DFT results

compound & system & theory & remark & mean bond distance of the stretching bonds [Å] & bond-parallel Cartesian force constant k$_{∥}$ between the two bonded atoms [eV/Å²] & relative weight of the specified vibration in the band [%] \\
\hline
low-cristobalite SiO$_{2}$(101) (single-silanol coverage: 4.9 nm⁻²) & band of the C-C stretch of CH3 bonded to C (mixed with the skeletal bend at C bonded to three C and Hf; one mode per cell) at the reacting site after the step O-H* + Hf(MeCp)2Me(OMe) → O-Hf(MeCp)2(OMe)* + CH4, 1.6 nm² cell & r²SCAN+rVV10 & the product may have lower forms & 1.491 & 22.3 & 34 \\